compound	space group	case	theory	calculated band gap Eg [eV]
Mg₃Cd₂HgTe₆	Cm, no. 8	-1.5% uniaxial strain parallel to [100]	vdW-DF2	0.9